Simulation summary

At the r2SCAN+rVV10//rev-vdW-DF2 level, the cyclic adsorbate cyclo[CCHCHCHCH] on a Mo(110) slab (remark: the same calculation in rev-vdW-DF2 missed its lab check) shows a formation energy (against CH4(g) and H2(g)) of 4.43 eV.
According to PBE0-D3(BJ) on r2SCAN+rVV10 geometries, the reaction Si-CH3 + NH3 → Si-NH2 + CH4 of one molecule with one Si-CH3 bond in hydrogenated amorphous silicon carbonitride (SiCN:H) with 39% H (modelled as Si36N22C28H54) (at one 1.87 Å bond picked as typical, with the attacked Si bonded to 1 N and 3 C, and the leaving C to 3 H and 1 Si at angles of 105°, 113° and 116° to the bond) (remark: the glass is a bond-switching model) has a computed gap of the cell at Γ (before the molecule comes) of 5.46 eV, a computed gap of the cell at Γ (with the molecule beside it, before it reacts) of 5.08 eV, a computed gap of the cell at Γ (at the transition state) of 4.30 eV and a computed gap of the cell at Γ (in the product) of 5.46 eV.
According to r²SCAN, an O atom (bonded to 2 In and 1 Zn at 1.92 to 2.14 Å) in amorphous InGaZnO₄ cooled from the melt at 270 K/ps (quenched structure 1, no defects) (remark: such values missed their lab check; a learned potential made the glass) has a quadrupole coupling C_Q of ¹⁷O of 5.10 MHz and a field-gradient asymmetry η of 0.07.
At the ωB97X-D3(BJ) level, gaseous YF2⁻ (singlet, anion of: yttrium difluoride) shows a zero-point energy of 0.072 eV.
At the r2SCAN+rVV10 level, the tetragonal polymorph of Hf₀.₂₅Zr₀.₇₅O₂ (P42/nmc) with cerium replacing 3.12% of the host cations (stress-free, Zr₂₄Hf₇CeO₆₄ SQS supercell, one configuration) shows an effective coordination number of O of 3.3 and a mean bond length of O of 2.157 Å.
According to r2SCAN with semicore states, an O atom (bonded to 4 In at 2.14 to 2.33 Å) in non-crystalline In–Ga–Zn oxide with [In]:[Ga]:[Zn] = 10:1:1 (quenched structure 1, no defects) (remark: such values missed their lab check; a learned potential made the glass) has a quadrupole coupling C_Q of ¹⁷O of 1.24 MHz.
According to PBEsol ΔSCF on r2SCAN+rVV10 geometries, a C atom (in C6H18N3Ti; bonded to 3 H and N; one of 6 alike) of the adsorbed product of the step N-H* + Ti(NMe2)4 → N-Ti(NMe2)3* + HNMe2 on β-Si₃N₄(0001) slab terminated by 6.0 NH₂ and 6.0 NH per square nanometer of surface (adsorbed at an areal density of 0.67/nm²) (remark: its lab check passed, but had no case like this; the product may have lower forms) has a core-level C 1s binding energy (from the vacuum level of the adsorbate-free surface, calibrated to one measured line) of 289.89 eV.
At the transition-state theory on optB88-vdW//r2SCAN+rVV10 level, the reaction C5H13O2Si* → C3H7* + C2H6O2Si* at a full inhibitor layer of trimethoxy(propyl)silane (bound by Si(nPr)(OMe)3 → SiC5H13O2* + CH2O* + ½ H2; 2.0 per nm²) on bare tungsten(110) (supercell area of 1.48 nm²) (remark: r2SCAN+rVV10 missed its lab check on layers' densities and losses; an unconfirmed saddle; the product can fall back, so it assumes a further step that takes 1 s; the products may lie far above their lowest places; with estimated vibrations) shows a log10 of the net rate per site in s⁻¹, ignoring competing reactions (150 °C) of -13.4, a log10 of the net rate per site in s⁻¹, ignoring competing reactions (250 °C) of -10.9, a log10 of the net rate per site in s⁻¹, ignoring competing reactions (350 °C) of -9.1 and a log10 of the net rate per site in s⁻¹, ignoring competing reactions (450 °C) of -7.9.
According to r2SCAN+rVV10, the reaction SiCl4(g) → SiCl3* + Cl* (dissociative adsorption; SiCl3 goes to the C atom and Cl to the Si atom) at an atom of a step's edge and the lower terrace's nearest (bare Si and bare C) on otherwise H-covered 4H-SiC(000-1) with bilayer steps (2.62 nm² cell) has a length of the new Si-C bond in the product of 2.12 Å and a length of the new Cl-Si bond in the product of 2.10 Å.
At the scalar-relativistic r2SCAN level, an isolated neutral O–Ir atom pair (lowest electronic state identified) shows a highest occupied orbital energy (0.5 Å apart) of -5.02 eV, a highest occupied orbital energy (0.6 Å apart) of -4.38 eV, a highest occupied orbital energy (0.7 Å apart) of -3.80 eV, a highest occupied orbital energy (0.8 Å apart) of -3.46 eV, a highest occupied orbital energy (0.9 Å apart) of -3.28 eV and a highest occupied orbital energy (1 Å apart) of -3.26 eV.
According to r2SCAN-D4//ωB97X-D3(BJ), the gas-phase ligand-exchange reaction CuI + SiH₂Cl₂ → CuCl + SiH₂ClI (remark: not checked against measurements; the saddle lies below the separated products) has an activation enthalpy at 298 K (from separated reactants, singlet path) of -35.1 kJ/mol.
According to optB88-vdW//rev-vdW-DF2, the surface reaction AlHF_ads → AlF_ads + H_ads on RhAl(110), Al/Rh termination (remark: this method puts whole depositions too far uphill; a bond is so stretched that an adsorbate may be little more than its pieces) has a reaction energy (each species adsorbed separately) of -0.14 eV.
According to r2SCAN+rVV10//rev-vdW-DF2, the reaction RhCp(CO)* → Rh(Cp)* + CO* on Rh(111) (remark: the same calculation in rev-vdW-DF2 missed its lab check; the slab's lower magnetic state isn't used) has an activation barrier from the adsorbed reactant of 0.31 eV.
According to r2SCAN+rVV10, clean anatase TiO₂(101) with adsorbed SiF₄ (coverage 0.86 per nm², reacted: split into SiF3 (on O and Ti) and F (on Ti), 1 Si-F bond opened) (remark: not checked against measurements; other products may be lower) has a reactive adsorption energy from the gas (negative if exothermic) of -1.29 eV.
According to rev-vdW-DF2, Pd_5 cluster on the clean AlN(101̄0) surface (most stable configuration found, no reaction with the surface) (remark: the same calculation in r2SCAN+rVV10 missed its lab check; a larger cell may hold a lower, longer shape) has a binding energy per atom against isolated adatoms (positive if bound) of 0.44 eV, an energy to detach one atom as an isolated adatom of 0.92 eV, an energy per atom relative to the bulk metal of 0.74 eV, a binding energy per atom against free atoms (positive if bound) of 3.28 eV and an energy to split into adsorbed clusters of 3 and 2 atoms of 1.24 eV.
At the HSE06 level, the point defect Pᵢ in orthorhombic GeAsSe (space group Pnna) (remark: a lower state may be missing; this method missed its lab check on levels) shows a zero phonon line (electron capture at charge 0) of 1.23 eV, a relaxation energy (electron capture at charge 0) of 0.25 eV, a mean phonon energy (electron capture at charge 0) of 18 meV, a lower bound on the Huang Rhys factor (electron capture at charge 0) of 13.7, a classical barrier to nonradiative capture (electron capture at charge 0) of 0.95 eV and an emission peak if radiative (electron capture at charge 0) of 0.98 eV.
According to r2SCAN+rVV10, the reaction AlMe2(OiPr) → AlMe(OiPr)* + Me* (AlMe2(OiPr) = isopropoxodimethylaluminium) at a full inhibitor layer of acetic acid (bound by AcOH → C2H3O2* + ½ H2; 6.7 per nm²) on bare Cu(111) (1.48 nm² cell) (remark: not checked against measurements; the inhibitors move aside, over an unknown barrier) has a reaction energy (from the separated reactants to the adsorbed products) of -1.51 eV.
According to HISS, a regular Si-Si bond with added H near the interface of SiO2 on Si(001) (0.2 Å deep in a-SiO₂, measured from interface 2) (remark: one site in one model; a metastable level in HSE06; the passivant doesn't stay bonded at the defect; the defect moves or rebonds away from this site; the same calculation in HSE06 missed its lab check) has a transition level above valence band of Si (+1/0) of 0.93 eV and a transition level above valence band of Si (0/-1) of 1.22 eV.
According to r2SCAN on HSE06 geometries, the point defect Cᵢ in monoclinic HfO₂ (space group P2₁/c) (charge +3, spin 1/2, about C1 symmetry, nucleus: O with 4 Hf at 2.10 to 2.26 Å, 3.01 Å from the atom with the most spin) (remark: this charge is never the stable one) has a quadrupole coupling eQVzz/h of ¹⁷O of -0.72 MHz and a net spin on the atom (in its Voronoi cell) of 0.018 electrons.
At the CCSD(T)//ωB97X-D3(BJ) level, the gas-phase dissociation SiCpCl → SiCp + Cl (remark: not checked against measurements) shows a bond dissociation energy at 0 K of 4.48 eV.
According to HSE06, F at O's lattice site in an m-HfO₂(010) stack between Pt(111) electrodes (d = 2.4 Å from the electrode's outermost plane, interface 1, 2 Hf + 1 Pt coordination, 9.4×10¹³ cm^-2) (remark: one site in one model; run without spin) has a number of Bader electrons that the electrode gains from the defect of 0.37 and a Bader charge of the F atom of -0.82 e.
According to PBEsol + Landauer transport, the fcc Cu(111) / bcc Mo(110) junction (lowest-energy of 3 small configurations, bottom to top, 10:8 surface-cell matching, strain up to 0.9%, close-packed rows rotated 6° between crystals, ~50% of atoms randomly swapped between the two interface planes) (remark: the same calculation in r2SCAN missed its lab check on sharp joins of pure metals; the mixing is imposed, and needn't be stable) has a specific resistance of 1.12 fΩ m², a mean electron reflection probability (incident from the lower Cu) of 54.7 %, a mean electron reflection probability (incident from the upper Mo) of 58.2 % and a Landauer conductance per area of 0.5024 ×10¹⁵ S/m².
According to PBEsol + defect scattering theory, the point defect Ir_Si in cubic cobalt silicide (CoSi₂) (space group Fm3̄m) (remark: not checked against measurements) has a residual resistivity in the dilute limit of 26.3 μΩ cm per at.%.
According to LDA, wurtzite-type GaN with zinc substituted on 16.7% and tin on 16.7% of the cation sites (zero stress, one Ga₃₂Zn₈Sn₈N₄₈ special quasirandom structure (SQS), single-domain) (remark: the same calculation in r2SCAN+rVV10 missed its lab check; the gap is narrow, which makes responses unsure) has a piezoelectric constant d33 of 4.0 pm/V, a piezoelectric constant d31 of -2.0 pm/V, a piezoelectric constant d15 of -4.4 pm/V and a piezoelectric constant d33,f of a clamped film (along c) of 2.79 pm/V.
According to harmonic transition-state theory on optB88-vdW//rev-vdW-DF2, the reaction Ir(EtCp)(cod)* → Ir(cod)* + (EtCp)* on Ir(111) precovered with 3.7 NH per nm² (1.61 nm² cell, cod: 1,5-cyclooctadiene) (remark: the same calculation in rev-vdW-DF2 missed its lab check on clean surfaces' barriers; the search may have missed a lower arrangement of the layer; the saddle is mainly another motion than the bond's breaking; may be too fast, as any rise to the separated fragments isn't counted) has a log10 of the forward rate constant in s⁻¹ (200 °C) of -0.6, a log10 of the forward rate constant in s⁻¹ (300 °C) of 1.9 and a log10 of the forward rate constant in s⁻¹ (400 °C) of 3.6.
According to PBE0-D3(BJ)/SMD//B3LYP-D4, AcOOH-mediated oxidation of the silicon model compound SiH₂(OH)–Si(OH)₃ at its Si–Si bond in water (3 additional explicit water molecules, 1 M etchant, stepwise oxidation) (remark: this method missed its lab check) has a Gibbs energy barrier at 25 °C (largest rise from the reactants or any minimum reached first) of 70.6 kJ/mol and a log10 of the Eyring rate per bond in s⁻¹ (25 °C, 1 mol/L of etchant) of 0.4.
At the HSE06 on r2SCAN geometries level, an O atom (bonded to 2 Ga and 1 Zn at 1.85 to 1.94 Å) in amorphous In-Ga-Zn oxide (In:Ga:Zn = 1:1:2) (defect-free, quenched sample 3) (remark: such values missed their lab check; a learned potential made the glass) shows a quadrupole coupling C_Q of ¹⁷O of 4.62 MHz.
At the ωB97M-V//ωB97X-D3(BJ) level, the gas-phase dissociation TaMeCl3 → TaCl3 + CH3 (remark: not checked against measurements; a ground state's spin is unsure; spin-contaminated) shows a bond dissociation energy at 0 K of 2.79 eV.
At the scalar-relativistic CCSD(T) level, an isolated neutral B–K atom pair (lowest-energy state found, with respect to the isolated atoms) (remark: not checked against measurements) shows an interaction energy (0.3 Å apart) of 995.7 eV, an interaction energy (0.35 Å apart) of 691.8 eV, an interaction energy (0.4 Å apart) of 497.9 eV, an interaction energy (0.45 Å apart) of 371.4 eV, an interaction energy (0.5 Å apart) of 286.6 eV and an interaction energy (0.6 Å apart) of 181.8 eV.
According to r2SCAN on HSE06 geometries, the point defect Oᵢ in bixbyite Y₂O₃ (charge +1, spin 1/2, about C1 symmetry, nucleus: O with 4 Y at 2.26 to 2.35 Å, 2.85 Å from the atom with the most spin) has a quadrupole coupling eQVzz/h of ¹⁷O of 0.71 MHz and a net spin on the atom (in its Voronoi cell) of 0.045 electrons.
According to RPBE//rev-vdW-DF2, the reaction Ru(dmbd)(CO)3* → Ru(CO)3* + dmbd* on Ru(0001) precovered with 5.0 O per nm² (1.59 nm² cell, dmbd: 2,3-dimethylbutadiene) (remark: the layer rearranges into a higher form than its reference, and a lower one may exist; a lower path may have been missed; only an estimate, as no saddle converged; further bonds break past the saddle) has an activation barrier from the adsorbed reactant of 2.64 eV and an energy of the transition state relative to the gas-phase reactant of 2.41 eV.
According to ωB97M-V//ωB97X-D3(BJ), gas-phase cleavage of WF₂(OH)⁺ into WF₂ and OH with charge retention on OH (remark: not checked against measurements; a ground state's spin is unsure; spin-contaminated) has a dissociation energy at 0 K of 9.57 eV.